[DFT (PBE)] ordered Sn0.375Ge0.625 (space group P3m1), at a pressure of 2 GPa (remark: without LO-TO splitting): highest Γ-point phonon frequency = 269 cm-1